| Formula | Space group | Case | Theory | Remark | Result |
|---|---|---|---|---|---|
| 4H-SiC | P63mc | P on Si's site next to interstitial C, 4H polytype, charge 0, Cs symmetry, atom: the defect's C, with 1 C, 1 P and 3 Si as neighbours | r2SCAN | - | Einstein wavenumber ν̃_E in the stiffest direction with the remaining atoms held fixed 1220 cm^-1; second-highest vibrational wavenumber from the single-atom partial Hessian (all other atoms frozen) 772 cm^-1; single-atom vibrational frequency in the softest direction with all other atoms frozen 378 cm^-1 |
| a-SiO2-coated a-InGaZnO4 (model structure 2) | - | Zn atom (bonded to 3 O at 1.86 to 1.91 Å; 0.9 Å into the amorphous InGaZnO4 from the interface) in a stack | r2SCAN ΔSCF on HSE06 geometries | atoms' shifts narrowly missed their lab check; one small model of the interface | zinc 2p binding energy minus its average over the interior of the amorphous InGaZnO4 layer 1.26 eV |
| La/Nb co-substituted Pca2₁ HfO2 (La on 6.25% of cation sites, Nb on 6.25% of cation sites) | - | no applied stress, one quasirandom Hf28La2Nb2O64 supercell, single-domain homogeneous reversal, Pbcm-mediated, O crossing from one side of the cation planes to the other | r2SCAN+rVV10 | this method missed its lab check; real films switch at far lower fields | forward-switching intrinsic Ec, from the steepest gradient of the energy–polarization path 17.2 MV/cm; intrinsic coercive field from the maximum slope of the switching path, backward 16.2 MV/cm |
| an isolated pair of neutral Sc and Bi atoms | - | lowest electronic state found, head-on collision, by centre-of-mass energy | scalar-relativistic PBE0 | not checked against measurements; lacks spin-orbit coupling, which matters here | minimum internuclear distance at a collision energy of 1 eV 2.080 angstrom; minimum internuclear distance at a collision energy of 3 eV 1.971 angstrom; minimum internuclear distance at a collision energy of 10 eV 1.761 angstrom; minimum internuclear distance at a collision energy of 30 eV 1.494 angstrom; minimum internuclear distance at a collision energy of 100 eV 1.180 angstrom |
| α-quartz SiO2 | - | boron-carbon pair (B_Si–C_O), -1 charge state, S = 1, near-C1 symmetry | r2SCAN on HSE06 geometries | - | sum of B atomic spin populations 0.00 electrons; sum of C atomic spin populations 1.67 electrons; sum of O atomic spin populations 0.25 electrons; sum of Si atomic spin populations 0.09 electrons |
| HF + SiF3(GeH3) → SiF4 + GeH4 (in water) | - | 1 M undissociated species in pure water, implicit solvent only | ωB97M-V/C-PCM//B3LYP-D4 | checked against only a few measurements | free energy of reaction ΔGr (T = 25 °C) -119.3 kJ/mol |
| Ti(0001) with 0.8 F/nm² on the terrace | - | etch step *TiF2 + *F → TiF3(g) (the Ti is an adatom, and takes F from the terrace), lateral cell area of 1.19 nm² | rev-vdW-DF2//r2SCAN+rVV10 | not checked against measurements; its electronic state is in doubt; r2SCAN+rVV10's magnetism here may be an artefact; the open-shell product is less sure | max_(i<j) (Ej − Ei) along the reaction path, including desorption 4.32 eV |
| monoclinic (P21/c) ZrO2 with Y on 12.5% of the cation sites and W on 6.25% of the cation sites | - | stress-free, one quasi-random Zr26Y4W2O64 cell | PBEsol | - | orientationally averaged static dielectric constant, clamped cell 21.7; lowest principal low-frequency permittivity at constant strain, electronic plus ionic 17.3; middle principal static relative permittivity at fixed strain 22.8; highest principal static relative permittivity at constant strain 25.0 |